{"compound": "one Y atom on free-standing monolayer 1H-MoSe2 with two neighbouring empty Se columns", "system": "where it lands", "method": "r²SCAN+rVV10", "remark": "this method missed its lab check", "distance from the sheet's mid-plane [Å]": 2.27}
{"compound": "one Re atom on free-standing monolayer 1H-MoSe2 with two Se vacancies, one in each face and as close as they can be", "system": "where it lands", "method": "r²SCAN+rVV10", "remark": "this method missed its lab check", "distance from the sheet's mid-plane [Å]": 1.35}
{"compound": "single Sc atom on free-standing monolayer 1H-MoTe2 with a single Mo vacancy", "system": "where it lands", "method": "r²SCAN+rVV10", "remark": "this method missed its lab check", "distance from the sheet's mid-plane [Å]": 3.07}
{"compound": "one Cd atom on freestanding single-layer graphene hosting a DV(555-777) defect", "system": "at the transition state for passing through", "method": "r²SCAN+rVV10", "distance from the sheet's mid-plane [Å]": 0.21, "Bader charge of Cd [e]": 0.88, "Hirshfeld moment of Cd [μB]": 0.00, "net spin moment [μB]": 0.0, "shortest Cd-C distance [Å]": 1.98, "deformation energy of the sheet [eV]": 9.16}
{"compound": "one Ne atom on free-standing pristine monolayer InSe", "system": "at the transition state for passing through", "method": "r²SCAN+rVV10", "distance from the sheet's mid-plane [Å]": 2.14, "Bader charge of Ne [e]": -0.11, "shortest distance from the guest Ne to the sheet's In [Å]": 2.56, "shortest distance from the guest Ne to the sheet's Se [Å]": 2.61, "widening of the opening (mean in-plane move of the nearest In atoms away from the guest) [Å]": 0.16, "widening of the opening (mean in-plane move of the nearest Se atoms away from the guest) [Å]": 0.25}
{"compound": "Cd/1H-WS2 free-standing monolayer with a four-S vacancy cluster made of two adjacent empty columns (one Cd atom)", "system": "at the transition state for passing through", "method": "r²SCAN+rVV10", "distance from the sheet's mid-plane [Å]": 0.00, "Bader charge of Cd [e]": 0.32, "Hirshfeld moment of Cd [μB]": 0.00, "net spin moment [μB]": 0.0, "shortest Cd-W distance [Å]": 2.59, "deformation energy of the sheet [eV]": 2.94}
{"compound": "Hf adatom on a free-standing 1T-TiS2 monolayer with a nearest-neighbour S divacancy across the layer, one vacancy in the top and one in the bottom face", "system": "at the transition state for passing through", "method": "r²SCAN+rVV10", "distance from the sheet's mid-plane [Å]": 1.78, "Bader charge of Hf [e]": 1.66, "shortest Hf-S distance [Å]": 2.32, "shortest Hf-Ti distance [Å]": 2.70, "deformation energy of the sheet [eV]": 1.38}
{"compound": "one S atom on free-standing monolayer h-BN with a single B vacancy", "system": "at the transition state for passing through", "method": "r²SCAN+rVV10", "distance from the sheet's mid-plane [Å]": 0.12, "Bader charge of S [e]": 0.92, "magnetic moment in the PAW sphere of S [μB]": 0.09, "shortest distance from the guest S to the sheet's N [Å]": 1.66, "largest displacement of an atom of the sheet [Å]": 1.70, "deformation energy of the sheet [eV]": 1.05}
{"compound": "one Hf atom on free-standing graphene with a six-atom hole (one ring) whose 6 rim atoms each carry one F", "system": "where it lands", "method": "r²SCAN+rVV10", "remark": "this method missed its lab check", "distance from the sheet's mid-plane [Å]": 2.01}
{"compound": "Cd/1H-MoTe2 free-standing monolayer with one Te2 double vacancy, both Te atoms of a column removed (one Cd atom)", "system": "at the transition state for passing through", "method": "r²SCAN+rVV10", "distance from the sheet's mid-plane [Å]": 1.33, "Bader charge of Cd [e]": 0.17, "Hirshfeld moment of Cd [μB]": 0.06, "net spin moment [μB]": 2, "shortest Cd-Mo distance [Å]": 2.76, "deformation energy of the sheet [eV]": 2.41}
{"compound": "isolated H atom on unsupported graphene containing an SW(55-77) defect", "system": "at the transition state for passing through", "method": "r²SCAN+rVV10", "remark": "bonds of the sheet break open", "distance from the sheet's mid-plane [Å]": 0.01, "Bader charge of H [e]": 0.08, "magnetic moment in the PAW sphere of H [μB]": 0.01, "shortest distance from the guest H to the sheet's C [Å]": 1.04, "largest displacement of an atom of the sheet [Å]": 1.11, "deformation energy of the sheet [eV]": 4.30}
{"compound": "one C atom on free-standing graphene with a divacancy rebuilt as three pentagons and three heptagons", "system": "at the transition state for passing through", "method": "r²SCAN+rVV10", "remark": "bonds of the sheet break open; changing places with one of the sheet's atoms may be far easier", "distance from the sheet's mid-plane [Å]": 0.00, "Bader charge of C [e]": -0.52, "magnetic moment in the PAW sphere of C [μB]": 0.54, "shortest distance from the guest C to the sheet's C [Å]": 1.31, "largest displacement of an atom of the sheet [Å]": 0.47, "net spin moment [μB]": 1}